{"compound": "Mn4P2Se", "space_group": "R3m", "method": "r²SCAN+rVV10", "volume [Å3/atom]": 19.9}